Simulation summary

crystal & system & theory & remark & Δ(E_vac − E_VBM) relative to the bare film (bulk VBM, mean of the two faces) [eV] \\
\hline
antipolar Pbca ZrO2 (010) slab in vacuum (6 cation layers) & indexed on a 10.1 × 5.3 × 5.1 Å cell, with 2 HF taken up on each face per 51 Å² cell & r2SCAN+rVV10 & not checked against measurements; the bare film is only metastable; sensitive to the arrangement of H & -1.12 \\
free-standing (101) slab of polar orthorhombic (Pca21) HfO2 with 8 cation layers & polar axis c, with 1 HF taken up on each face per 36 Å² cell & r2SCAN+rVV10 & not checked against measurements; the bare film is only metastable; it may have no barrier to the lower form; sensitive to the arrangement of H; only metastable & 1.13 \\
self-standing CeO2(111) film of 5 cationic layers derived from the bulk Fm-3m fluorite structure & with 3 × (O replaced by NH) on each face per 51 Å² cell & one-shot HSE06 on r2SCAN+rVV10 orbitals and geometries & not checked against measurements; sensitive to the arrangement of H & -0.87 \\